Relaxed structures from a DFT study of the reaction N-H* + Cu(acac)2 → N-Cu(acac)* + Hacac (first ligand exchange) on β-Si3N4(0001) with 6.0 NH2 and 6.0 NH per nm²

They can include metastable forms and reference structures, such as a clean host or a free molecule. Learned potentials proposed many of the starting structures, and made any amorphous part.

A slab (C10CuH59N69O4Si45, net moment 1 μB), relaxed in r2SCAN+rVV10 with the first 60 atoms held:
188
Lattice="13.1581 0 0 -6.5791 11.3953 0 0 0 27.5" pbc="T T F"
H 10.907 0.976 6
H 6.859 1.361 6
H 1.971 1.461 6
H 4.328 4.775 6
H 0.28 5.159 6
H 8.55 5.26 6
H -2.251 8.573 6
H 6.859 8.958 6
H 1.971 9.058 6
H 4.546 1.866 6.36
H -0.657 2.727 6.36
H 9.269 3.005 6.359
H -2.033 5.664 6.36
H 5.922 6.525 6.36
H 2.689 6.803 6.359
H 4.546 9.463 6.36
H -0.657 10.323 6.36
H -3.89 10.602 6.359
N 8.772 0 7.197
Si 10.487 0.212 7.197
Si 7.731 1.379 7.197
Si 1.52 2.207 7.197
N -0.203 2.392 7.197
N 4.609 2.426 7.197
N 8.752 2.779 7.197
N 2.193 3.798 7.197
Si 3.908 4.011 7.197
Si 1.152 5.177 7.197
Si 8.099 6.006 7.197
N -1.97 6.225 7.197
N 6.376 6.191 7.197
N 2.173 6.577 7.197
N -4.386 7.597 7.197
Si -2.672 7.809 7.197
Si 7.731 8.975 7.197
Si 1.52 9.804 7.197
N -0.203 9.989 7.197
N 4.609 10.023 7.197
N -4.406 10.375 7.197
N 4.386 0 8.649
N 10.985 1.02 8.649
N 1.97 1.372 8.649
N 6.783 1.406 8.649
Si 5.059 1.591 8.649
Si -1.152 2.42 8.649
Si 9.251 3.586 8.649
N -2.193 3.799 8.649
N 4.406 4.818 8.649
N 0.203 5.205 8.649
N 8.549 5.171 8.649
Si -1.52 5.389 8.649
Si 5.427 6.218 8.649
Si 2.672 7.384 8.649
N 4.386 7.597 8.649
N -2.173 8.617 8.649
N 1.97 8.969 8.649
N 6.782 9.003 8.649
Si 5.059 9.188 8.649
Si -1.152 10.017 8.649
Si -3.908 11.183 8.649
N 8.773 0.002 10.131
Si 10.495 0.203 10.104
Si 7.739 1.393 10.101
Si 1.507 2.209 10.101
N -0.219 2.391 10.093
N 4.618 2.412 10.091
N 8.761 2.794 10.094
N 2.193 3.799 10.126
Si 3.915 3.999 10.106
Si 1.159 5.186 10.102
Si 8.084 6.006 10.102
N -1.96 6.213 10.095
N 6.359 6.189 10.096
N 2.18 6.591 10.096
N -4.386 7.597 10.13
Si -2.666 7.797 10.102
Si 7.737 8.987 10.103
Si 1.507 9.81 10.093
N -0.218 9.987 10.096
N 4.615 10.009 10.1
N -4.4 10.389 10.095
Si 5.075 1.584 11.549
N 1.961 8.978 11.548
N 10.983 1.009 11.556
N 1.953 1.38 11.555
N 6.797 1.414 11.554
Si -1.16 2.411 11.556
Si 9.253 3.604 11.555
N -2.188 3.803 11.647
N 4.409 4.796 11.561
N 0.219 5.221 11.556
N 8.533 5.175 11.556
Si -1.5 5.389 11.556
Si 5.414 6.197 11.559
Si 2.673 7.397 11.552
N -2.168 8.598 11.557
N 6.796 9.012 11.559
Si 5.076 9.182 11.561
Si -1.169 10.005 11.555
Si -3.916 11.203 11.555
N -2.195 11.392 11.645
N 4.389 7.595 11.655
N -0.149 2.43 12.934
N 4.564 2.446 12.921
N 8.766 2.723 12.933
N 6.426 6.222 12.937
N -2.01 6.254 12.941
N 2.167 6.532 12.934
N -0.165 10.017 12.943
N 4.553 10.06 12.932
N -4.415 10.33 12.936
Si 10.483 0.244 13.031
Si 7.72 1.378 13.021
Si 1.547 2.217 13.02
Si 3.905 4.014 13.044
Si 1.145 5.161 13.022
Si 8.12 6.007 13.019
Si -2.679 7.826 13.022
Si 7.727 8.961 13.021
Si 1.525 9.828 12.981
N 8.771 0.002 13.199
N 2.196 3.807 13.172
N -4.385 7.596 13.182
H 4.196 1.82 13.635
H 9.517 2.673 13.623
H -0.483 3.111 13.616
H -2.426 5.621 13.623
H 6.075 6.885 13.625
H -3.667 10.297 13.627
H -0.501 10.686 13.635
H 2.828 6.601 13.7
H 4.465 9.498 13.77
N 10.922 1.157 14.425
N 6.717 1.35 14.424
N 2.105 1.387 14.431
N 0.157 5.102 14.437
N 8.68 5.175 14.426
N -2.271 8.727 14.435
N 6.737 8.902 14.436
H 11.901 1.404 14.486
H 6.071 2.121 14.53
N 4.436 4.701 14.518
H 5.386 5.048 14.513
N 1.835 8.927 14.484
H 1.748 0.46 14.61
H 8.368 4.224 14.563
H -0.526 5.836 14.559
H 1.129 8.202 14.595
H 2.721 8.442 14.626
H -1.32 8.98 14.658
H 6.154 9.69 14.673
H 3.843 5.346 15.031
H 10.619 0.705 15.281
H 7.23 1.203 15.284
H 2.123 1.956 15.266
H 0.679 4.94 15.287
H 8.623 5.709 15.282
H -2.773 8.439 15.263
H 7.167 8.513 15.263
O 3.919 9.889 15.92
H -2.373 11.109 15.907
O 3.312 7.081 15.988
Cu 1.975 10.131 16.024
O 0.069 10.136 16.311
H 6.152 11.041 16.709
C 4.636 9.56 16.939
C -2.058 10.922 16.938
C 4.012 7.131 17.018
C -0.562 11 17.002
H 4.686 5.107 17.183
H -2.383 9.913 17.196
O 8.879 0.124 17.285
C 4.683 8.295 17.504
C 5.498 10.66 17.5
H 4.045 0.247 17.599
H 11.432 0.093 17.802
C 6.612 0.61 17.776
C 4.188 5.851 17.81
C 7.989 0.813 17.882
H 3.199 5.45 18.044
H 9.152 2.574 18.134
H 5.96 1.281 18.316
H 6.107 10.337 18.343
H 5.311 8.17 18.376
C 8.521 1.923 18.742
H 4.75 5.99 18.732
H 7.729 2.508 19.204
H 9.158 1.497 19.52

A slab (C10CuH59N69O4Si45, net moment 1 μB), relaxed in r2SCAN+rVV10 with the first 60 atoms held:
188
Lattice="13.1581 0 0 -6.5791 11.3953 0 0 0 27.5" pbc="T T F"
H 10.907 0.976 6
H 6.859 1.361 6
H 1.971 1.461 6
H 4.328 4.775 6
H 0.28 5.159 6
H 8.55 5.26 6
H -2.251 8.573 6
H 6.859 8.958 6
H 1.971 9.058 6
H 4.546 1.866 6.36
H -0.657 2.727 6.36
H 9.269 3.005 6.359
H -2.033 5.664 6.36
H 5.922 6.525 6.36
H 2.689 6.803 6.359
H 4.546 9.463 6.36
H -0.657 10.323 6.36
H -3.89 10.602 6.359
N 8.772 0 7.197
Si 10.487 0.212 7.197
Si 7.731 1.379 7.197
Si 1.52 2.207 7.197
N -0.203 2.392 7.197
N 4.609 2.426 7.197
N 8.752 2.779 7.197
N 2.193 3.798 7.197
Si 3.908 4.011 7.197
Si 1.152 5.177 7.197
Si 8.099 6.006 7.197
N -1.97 6.225 7.197
N 6.376 6.191 7.197
N 2.173 6.577 7.197
N -4.386 7.597 7.197
Si -2.672 7.809 7.197
Si 7.731 8.975 7.197
Si 1.52 9.804 7.197
N -0.203 9.989 7.197
N 4.609 10.023 7.197
N -4.406 10.375 7.197
N 4.386 0 8.649
N 10.985 1.02 8.649
N 1.97 1.372 8.649
N 6.783 1.406 8.649
Si 5.059 1.591 8.649
Si -1.152 2.42 8.649
Si 9.251 3.586 8.649
N -2.193 3.799 8.649
N 4.406 4.818 8.649
N 0.203 5.205 8.649
N 8.549 5.171 8.649
Si -1.52 5.389 8.649
Si 5.427 6.218 8.649
Si 2.672 7.384 8.649
N 4.386 7.597 8.649
N -2.173 8.617 8.649
N 1.97 8.969 8.649
N 6.782 9.003 8.649
Si 5.059 9.188 8.649
Si -1.152 10.017 8.649
Si -3.908 11.183 8.649
N 8.773 0.002 10.13
Si 10.493 0.201 10.101
Si 7.737 1.391 10.105
Si 1.506 2.208 10.102
N -0.219 2.393 10.095
N 4.619 2.413 10.097
N 8.759 2.793 10.096
N 2.193 3.798 10.132
Si 3.915 3.998 10.103
Si 1.159 5.188 10.102
Si 8.085 6.005 10.102
N -1.963 6.211 10.094
N 6.36 6.189 10.095
N 2.181 6.589 10.093
N -4.387 7.596 10.13
Si -2.666 7.796 10.098
Si 7.739 8.988 10.102
Si 1.506 9.807 10.097
N -0.218 9.991 10.092
N 4.618 10.011 10.094
N -4.399 10.391 10.096
N -2.171 8.603 11.547
N 1.955 8.973 11.545
N 10.992 1.003 11.556
N 1.95 1.378 11.56
N 6.798 1.42 11.563
Si 5.079 1.59 11.562
Si -1.164 2.411 11.556
Si 9.242 3.599 11.56
N 4.41 4.802 11.557
N 0.215 5.217 11.557
N 8.531 5.174 11.558
Si -1.506 5.385 11.555
Si 5.416 6.206 11.557
Si 2.668 7.401 11.553
N 4.387 7.597 11.648
N 6.795 9.016 11.557
Si 5.075 9.183 11.555
Si -1.164 10.007 11.552
Si -3.912 11.201 11.558
N 4.386 0.003 11.652
N 10.962 3.799 11.651
N -0.158 2.432 12.939
N 4.563 2.458 12.942
N 8.746 2.726 12.945
N 6.422 6.215 12.94
N -2.02 6.254 12.933
N 2.174 6.527 12.933
N -0.156 10.011 12.931
N 4.565 10.046 12.939
N -4.406 10.323 12.941
Si 10.478 0.225 13.016
Si 7.722 1.357 13.036
Si 1.537 2.216 13.02
Si 3.896 4.03 13.022
Si 1.143 5.168 13.022
Si 8.117 6.008 13.019
Si -2.682 7.828 13.008
Si 7.724 8.96 13.018
Si 1.538 9.802 13.007
N 2.192 3.804 13.188
N -4.387 7.598 13.181
N 2.196 11.39 13.179
H 4.157 1.825 13.629
H 9.496 2.692 13.635
H -0.499 3.107 13.623
H -2.43 5.622 13.62
H 2.916 6.504 13.629
H 6.079 6.887 13.625
H 4.136 9.412 13.612
H -3.643 10.267 13.617
H -0.496 10.688 13.614
N 10.932 1.12 14.426
N 6.739 1.276 14.442
N 2.085 1.374 14.432
N 4.338 4.934 14.433
N 0.145 5.131 14.438
N 8.677 5.183 14.436
N -2.244 8.738 14.406
N 6.726 8.89 14.435
N 2.103 8.978 14.41
H 1.756 0.424 14.539
H 11.918 1.327 14.522
H -0.484 5.919 14.527
H -1.263 8.951 14.528
H 6.04 1.975 14.632
H 8.347 4.238 14.582
H 5.324 5.103 14.574
H 1.77 8.051 14.627
H 6.059 9.639 14.564
H 2.159 9.564 15.23
H 10.56 0.721 15.277
H 7.078 0.813 15.273
H 1.983 1.902 15.288
H 3.897 4.605 15.282
H 0.679 5.029 15.293
H 8.607 5.734 15.281
H -2.641 8.37 15.26
H 7.246 8.705 15.282
H 4.463 7.493 16.118
H -1.974 5.234 16.32
H -3.654 10.757 16.562
H 8.931 1.646 16.678
C 4.41 7.793 17.171
O -0.39 7.284 17.258
O 2.099 8.148 17.337
C 3.237 8.713 17.332
Cu 0.401 9.024 17.317
O 1.176 10.776 17.332
C -1.983 5.563 17.364
C -1.622 7.02 17.425
H 5.35 8.271 17.441
O -1.28 9.91 17.411
C 3.448 10.099 17.417
C 2.419 11.044 17.43
C -2.414 9.356 17.539
H 4.468 10.455 17.454
C 9.318 1.113 17.55
H 10.386 1.302 17.642
C -2.633 7.974 17.606
C -3.581 10.3 17.553
H -3.647 7.622 17.742
H -2.971 5.368 17.778
H 4.257 6.891 17.763
H -4.519 9.801 17.792
H -1.232 4.978 17.893
H -3.395 11.105 18.265
H 8.8 1.512 18.424

A slab (C10CuH59N69O4Si45, net moment 1 μB), relaxed in r2SCAN+rVV10 with the first 60 atoms held:
188
Lattice="13.1581 0 0 -6.5791 11.3953 0 0 0 27.5" pbc="T T F"
H 10.907 0.976 6
H 6.859 1.361 6
H 1.971 1.461 6
H 4.328 4.775 6
H 0.28 5.159 6
H 8.55 5.26 6
H -2.251 8.573 6
H 6.859 8.958 6
H 1.971 9.058 6
H 4.546 1.866 6.36
H -0.657 2.727 6.36
H 9.269 3.005 6.359
H -2.033 5.664 6.36
H 5.922 6.525 6.36
H 2.689 6.803 6.359
H 4.546 9.463 6.36
H -0.657 10.323 6.36
H -3.89 10.602 6.359
N 8.772 0 7.197
Si 10.487 0.212 7.197
Si 7.731 1.379 7.197
Si 1.52 2.207 7.197
N -0.203 2.392 7.197
N 4.609 2.426 7.197
N 8.752 2.779 7.197
N 2.193 3.798 7.197
Si 3.908 4.011 7.197
Si 1.152 5.177 7.197
Si 8.099 6.006 7.197
N -1.97 6.225 7.197
N 6.376 6.191 7.197
N 2.173 6.577 7.197
N -4.386 7.597 7.197
Si -2.672 7.809 7.197
Si 7.731 8.975 7.197
Si 1.52 9.804 7.197
N -0.203 9.989 7.197
N 4.609 10.023 7.197
N -4.406 10.375 7.197
N 4.386 0 8.649
N 10.985 1.02 8.649
N 1.97 1.372 8.649
N 6.783 1.406 8.649
Si 5.059 1.591 8.649
Si -1.152 2.42 8.649
Si 9.251 3.586 8.649
N -2.193 3.799 8.649
N 4.406 4.818 8.649
N 0.203 5.205 8.649
N 8.549 5.171 8.649
Si -1.52 5.389 8.649
Si 5.427 6.218 8.649
Si 2.672 7.384 8.649
N 4.386 7.597 8.649
N -2.173 8.617 8.649
N 1.97 8.969 8.649
N 6.782 9.003 8.649
Si 5.059 9.188 8.649
Si -1.152 10.017 8.649
Si -3.908 11.183 8.649
N 8.773 0.001 10.131
Si 10.494 0.201 10.103
Si 7.738 1.391 10.102
Si 1.505 2.208 10.103
N -0.22 2.391 10.097
N 4.616 2.413 10.094
N 8.76 2.793 10.095
N 2.192 3.798 10.134
Si 3.914 3.999 10.101
Si 1.158 5.189 10.105
Si 8.085 6.006 10.101
N -1.962 6.21 10.094
N 6.36 6.191 10.094
N 2.181 6.59 10.094
N -4.387 7.597 10.131
Si -2.665 7.796 10.099
Si 7.738 8.988 10.102
Si 1.507 9.805 10.101
N -0.218 9.99 10.093
N 4.618 10.01 10.095
N -4.4 10.391 10.095
N -2.168 8.601 11.549
N 4.385 0.001 11.648
N 10.991 1 11.56
N 1.951 1.378 11.56
N 6.794 1.421 11.555
Si 5.075 1.588 11.556
Si -1.163 2.407 11.56
Si 9.244 3.601 11.558
N 4.412 4.801 11.554
N 0.217 5.219 11.561
N 8.531 5.176 11.556
Si -1.504 5.383 11.556
Si 5.416 6.208 11.555
Si 2.668 7.399 11.555
N 4.387 7.598 11.648
N 1.954 8.972 11.553
N 6.794 9.02 11.558
Si 5.074 9.185 11.557
Si -1.164 10.007 11.552
Si -3.912 11.201 11.556
N 10.964 3.796 11.651
N -0.157 2.423 12.944
N 4.561 2.454 12.936
N 8.745 2.729 12.942
N -2.025 6.25 12.932
N 6.425 6.226 12.934
N 2.183 6.52 12.938
N -0.158 10.02 12.93
N 4.56 10.046 12.943
N -4.401 10.323 12.94
Si 10.473 0.226 13.023
Si 7.72 1.362 13.02
Si 1.538 2.213 13.022
Si 3.898 4.027 13.017
Si 1.141 5.167 13.031
Si 8.118 6.012 13.017
Si -2.679 7.826 13.011
Si 7.727 8.961 13.016
Si 1.535 9.805 13.015
N 8.769 0 13.179
N 2.193 3.802 13.198
N -4.384 7.601 13.182
H 4.15 1.823 13.622
H 9.501 2.686 13.626
H -0.495 3.106 13.623
H -2.439 5.621 13.619
H 2.941 6.475 13.617
H 6.083 6.9 13.618
H 4.127 9.413 13.615
H -3.633 10.262 13.609
H -0.5 10.688 13.618
N 10.907 1.124 14.433
N 6.719 1.282 14.427
N 2.098 1.369 14.43
N 4.356 4.934 14.412
N 0.131 5.115 14.429
N 8.672 5.185 14.432
N -2.229 8.734 14.405
N 6.729 8.897 14.432
N 2.085 8.971 14.422
H 1.782 0.414 14.535
H 5.336 5.145 14.535
H -0.56 5.847 14.52
H 1.796 8.005 14.51
H -1.244 8.916 14.545
H 6.067 9.652 14.549
H 11.882 1.343 14.581
H 6.071 2.038 14.595
H 8.357 4.236 14.576
H 10.449 0.833 15.284
H 7.186 0.985 15.273
H 1.975 1.89 15.288
H 3.919 4.646 15.273
H 0.596 4.966 15.314
H 8.611 5.734 15.278
H -2.668 8.431 15.264
H 7.252 8.73 15.282
H 1.915 9.47 15.287
H 4.52 0.011 15.906
H 4.269 9.587 16.211
H 2.293 3.894 16.636
C -2.064 11.272 16.993
O -0.454 9.571 17.142
C 4.337 9.124 17.2
H 4.419 6.453 17.341
C 3.177 8.186 17.348
H 5.296 8.615 17.282
C -1.684 9.854 17.298
H 3.524 0.127 17.369
H 5.261 0.556 17.409
C 3.399 6.805 17.391
Cu 0.346 7.856 17.415
O 2.035 8.746 17.404
C 2.71 4.393 17.516
H 9.608 5.778 17.497
C 2.375 5.859 17.46
O 1.129 6.117 17.476
H 3.782 4.208 17.562
O -1.324 6.989 17.704
C -2.677 8.937 17.674
C -2.45 7.566 17.827
H -3.687 9.305 17.792
H 4.265 9.919 17.945
H 8.596 7.141 18.062
C -3.596 6.649 18.153
H 2.225 3.952 18.389
H -3.48 6.282 19.175

A slab (C10CuH59N69O4Si45, net moment 1 μB), relaxed in r2SCAN+rVV10 with the first 60 atoms held:
188
Lattice="13.1581 0 0 -6.5791 11.3953 0 0 0 27.5" pbc="T T F"
H 10.907 0.976 6
H 6.859 1.361 6
H 1.971 1.461 6
H 4.328 4.775 6
H 0.28 5.159 6
H 8.55 5.26 6
H -2.251 8.573 6
H 6.859 8.958 6
H 1.971 9.058 6
H 4.546 1.866 6.36
H -0.657 2.727 6.36
H 9.268 3.005 6.359
H -2.033 5.664 6.36
H 5.922 6.525 6.36
H 2.69 6.803 6.359
H 4.546 9.463 6.36
H -0.657 10.323 6.36
H -3.89 10.602 6.359
N 8.772 0 7.197
Si 10.487 0.212 7.197
Si 7.731 1.378 7.197
Si 1.52 2.207 7.197
N -0.203 2.392 7.197
N 4.609 2.426 7.197
N 8.752 2.779 7.197
N 2.193 3.798 7.197
Si 3.908 4.011 7.197
Si 1.152 5.177 7.197
Si 8.099 6.006 7.197
N -1.97 6.225 7.197
N 6.376 6.19 7.197
N 2.173 6.577 7.197
N -4.386 7.597 7.197
Si -2.672 7.809 7.197
Si 7.731 8.975 7.197
Si 1.52 9.804 7.197
N -0.203 9.989 7.197
N 4.609 10.023 7.197
N -4.406 10.375 7.197
N 4.386 0 8.649
N 10.985 1.02 8.649
N 1.97 1.372 8.649
N 6.782 1.406 8.649
Si 5.059 1.591 8.649
Si -1.152 2.42 8.649
Si 9.251 3.586 8.649
N -2.193 3.798 8.649
N 4.406 4.818 8.649
N 0.203 5.205 8.649
N 8.549 5.171 8.649
Si -1.52 5.39 8.649
Si 5.427 6.218 8.649
Si 2.672 7.384 8.649
N 4.386 7.597 8.649
N -2.173 8.617 8.649
N 1.97 8.969 8.649
N 6.782 9.003 8.649
Si 5.059 9.188 8.649
Si -1.152 10.017 8.649
Si -3.908 11.183 8.649
N 8.771 0 10.122
Si 10.49 0.204 10.104
Si 7.739 1.391 10.098
Si 1.505 2.207 10.103
N -0.22 2.389 10.098
N 4.616 2.412 10.094
N 8.761 2.793 10.094
N 2.192 3.797 10.13
Si 3.913 3.997 10.101
Si 1.16 5.188 10.1
Si 8.087 6.005 10.102
N -1.961 6.212 10.096
N 6.361 6.188 10.095
N 2.182 6.59 10.093
N -4.384 7.595 10.128
Si -2.664 7.798 10.105
Si 7.741 8.984 10.1
Si 1.505 9.806 10.099
N -0.22 9.987 10.098
N 4.617 10.011 10.1
N -4.4 10.389 10.096
N 6.796 1.418 11.547
N 10.978 1.008 11.56
N 1.951 1.376 11.558
Si 5.079 1.587 11.556
Si -1.165 2.405 11.561
Si 9.249 3.599 11.557
N 4.408 4.799 11.554
N 0.216 5.214 11.553
N 8.535 5.174 11.557
Si -1.504 5.387 11.558
Si 5.417 6.201 11.555
Si 2.668 7.402 11.553
N -2.174 8.601 11.561
N 1.956 8.976 11.551
N 6.8 9 11.556
Si 5.081 9.179 11.551
Si -1.165 10.003 11.561
Si -3.911 11.2 11.556
N 4.386 0 11.652
N -2.191 3.799 11.653
N 4.389 7.594 11.654
N -0.162 2.407 12.947
N 4.567 2.458 12.934
N 8.752 2.722 12.936
N 6.427 6.209 12.936
N -2.004 6.257 12.941
N 2.181 6.512 12.93
N -0.164 9.998 12.946
N 4.595 10.066 12.928
N -4.409 10.327 12.94
Si 10.477 0.229 13.03
Si 7.724 1.358 13.01
Si 1.535 2.205 13.023
Si 3.894 4.023 13.017
Si 1.141 5.156 13.013
Si 8.123 6.003 13.021
Si -2.673 7.828 13.034
Si 7.734 8.957 13.013
Si 1.527 9.815 13.013
N 2.19 3.795 13.182
N -4.384 7.593 13.185
N 2.196 11.39 13.154
H 4.177 1.825 13.631
H 9.495 2.686 13.632
H -0.508 3.072 13.638
H -2.387 5.624 13.641
H 2.94 6.45 13.608
H 6.059 6.849 13.636
H -3.648 10.273 13.619
H -0.511 10.645 13.653
H 4.613 9.496 13.762
N 6.719 1.29 14.402
N 2.104 1.379 14.435
N 4.331 4.932 14.421
N 0.155 5.096 14.432
N 8.673 5.172 14.433
H 1.569 7.982 14.38
N -2.269 8.729 14.448
N 10.895 1.075 14.474
N 1.898 8.941 14.476
N 6.754 8.922 14.457
H 1.79 0.428 14.572
H 11.87 1.286 14.63
H 6.092 2.063 14.568
H 8.351 4.227 14.582
H 5.312 5.084 14.605
H -0.464 5.879 14.597
H -1.309 8.947 14.674
H 2.894 8.862 14.652
H 6.312 9.792 14.725
H 7.192 1.012 15.249
H 7.277 8.565 15.247
H 10.457 0.68 15.301
H 2.025 1.919 15.286
H 3.816 4.715 15.263
H 0.694 4.89 15.263
H 8.656 5.714 15.286
H -2.761 8.443 15.282
H 4.248 0.322 16.134
H 5.43 7.223 16.18
Cu 1.534 9.366 16.689
O -0.235 10.134 16.669
H 9.58 2.343 16.824
O 3.307 8.588 16.924
O 2.365 11.121 16.911
O 0.639 7.687 17.113
C 4.572 0.186 17.171
H -0.58 5.443 17.193
C 5.013 7 17.166
C 3.553 7.365 17.155
C -0.539 11.258 17.165
C 8.344 0.721 17.427
H 5.181 5.95 17.402
C 2.594 6.372 17.396
C 1.209 6.599 17.413
C 6.962 0.815 17.631
H 2.947 5.381 17.649
H -2.566 10.737 17.577
H 4.348 1.089 17.737
C 9.219 1.901 17.757
H 0.786 4.519 17.88
C 0.289 5.488 17.85
H 5.536 7.628 17.889
H 6.574 1.73 18.056
H 10.094 1.56 18.312
H 8.69 2.662 18.328
H -0.077 5.72 18.854

A slab (H45N69Si45), relaxed in r2SCAN+rVV10 with the first 60 atoms held:
159
Lattice="13.1581 0 0 -6.5791 11.3953 0 0 0 27.5" pbc="T T F"
H 10.907 0.976 6
H 6.859 1.361 6
H 1.971 1.461 6
H 4.328 4.775 6
H 0.28 5.159 6
H 8.55 5.26 6
H -2.251 8.573 6
H 6.859 8.958 6
H 1.971 9.058 6
H 4.546 1.866 6.36
H -0.657 2.727 6.36
H 9.268 3.005 6.359
H -2.033 5.664 6.36
H 5.922 6.525 6.36
H 2.69 6.803 6.359
H 4.546 9.463 6.36
H -0.657 10.323 6.36
H -3.89 10.602 6.359
N 8.772 0 7.197
Si 10.487 0.212 7.197
Si 7.731 1.378 7.197
Si 1.52 2.207 7.197
N -0.203 2.392 7.197
N 4.609 2.426 7.197
N 8.752 2.779 7.197
N 2.193 3.798 7.197
Si 3.908 4.011 7.197
Si 1.152 5.177 7.197
Si 8.099 6.006 7.197
N -1.97 6.225 7.197
N 6.376 6.19 7.197
N 2.173 6.577 7.197
N -4.386 7.597 7.197
Si -2.672 7.809 7.197
Si 7.731 8.975 7.197
Si 1.52 9.804 7.197
N -0.203 9.989 7.197
N 4.609 10.023 7.197
N -4.406 10.375 7.197
N 4.386 0 8.649
N 10.985 1.02 8.649
N 1.97 1.372 8.649
N 6.782 1.406 8.649
Si 5.059 1.591 8.649
Si -1.152 2.42 8.649
Si 9.251 3.586 8.649
N -2.193 3.798 8.649
N 4.406 4.818 8.649
N 0.203 5.205 8.649
N 8.549 5.171 8.649
Si -1.52 5.39 8.649
Si 5.427 6.218 8.649
Si 2.672 7.384 8.649
N 4.386 7.597 8.649
N -2.173 8.617 8.649
N 1.97 8.969 8.649
N 6.782 9.003 8.649
Si 5.059 9.188 8.649
Si -1.152 10.017 8.649
Si -3.908 11.183 8.649
N 8.772 0 10.131
Si 10.493 0.2 10.102
Si 7.738 1.391 10.102
Si 1.506 2.208 10.102
N -0.219 2.392 10.095
N 4.617 2.413 10.095
N 8.759 2.792 10.095
N 2.193 3.799 10.131
Si 3.914 3.999 10.102
Si 1.159 5.189 10.102
Si 8.085 6.006 10.102
N -1.962 6.212 10.095
N 6.36 6.19 10.095
N 2.181 6.59 10.095
N -4.386 7.597 10.131
Si -2.665 7.798 10.102
Si 7.738 8.987 10.102
Si 1.506 9.805 10.102
N -0.219 9.989 10.095
N 4.617 10.01 10.095
N -4.399 10.389 10.095
N 4.386 0 11.649
N 10.99 1.002 11.557
N 1.952 1.376 11.556
N 6.795 1.42 11.556
Si 5.075 1.587 11.556
Si -1.163 2.408 11.556
Si 9.246 3.602 11.556
N -2.193 3.798 11.649
N 4.411 4.801 11.557
N 0.215 5.218 11.557
N 8.531 5.175 11.557
Si -1.504 5.385 11.556
Si 5.416 6.207 11.556
Si 2.667 7.4 11.556
N 4.386 7.597 11.649
N -2.168 8.6 11.557
N 1.952 8.973 11.557
N 6.795 9.017 11.557
Si 5.075 9.184 11.556
Si -1.163 10.005 11.556
Si -3.912 11.198 11.556
N -0.157 2.42 12.938
N 4.561 2.452 12.938
N 8.753 2.725 12.938
N 6.422 6.219 12.938
N -2.018 6.25 12.938
N 2.175 6.523 12.938
N -0.157 10.018 12.938
N 4.562 10.049 12.938
N -4.404 10.321 12.938
Si 10.476 0.227 13.019
Si 7.723 1.362 13.019
Si 1.537 2.209 13.019
Si 3.897 4.025 13.019
Si 1.144 5.161 13.019
Si 8.116 6.007 13.019
Si -2.682 7.824 13.019
Si 7.723 8.959 13.019
Si 1.537 9.806 13.019
N 8.772 0 13.184
N 2.193 3.798 13.184
N -4.386 7.597 13.184
H 4.144 1.82 13.62
H 9.51 2.68 13.62
H -0.497 3.098 13.62
H -2.436 5.618 13.62
H 2.931 6.478 13.62
H 6.082 6.897 13.62
H 4.145 9.416 13.62
H -3.647 10.275 13.62
H -0.496 10.696 13.62
N 10.917 1.128 14.428
N 6.721 1.292 14.427
N 2.098 1.376 14.427
N 4.338 4.927 14.427
N 0.142 5.091 14.427
N 8.677 5.175 14.427
N -2.241 8.728 14.425
N 6.722 8.89 14.427
N 2.098 8.973 14.427
H 1.788 0.424 14.557
H 11.897 1.334 14.561
H 6.053 2.039 14.558
H 8.365 4.224 14.561
H 5.318 5.133 14.559
H -0.526 5.837 14.558
H 1.786 8.021 14.558
H -1.26 8.935 14.552
H 6.055 9.637 14.559
H 10.486 0.804 15.282
H 7.217 1.085 15.282
H 2.031 1.909 15.282
H 3.909 4.602 15.282
H 0.638 4.882 15.282
H 8.61 5.711 15.282
H -2.664 8.399 15.282
H 7.219 8.682 15.282
H 2.03 9.506 15.282
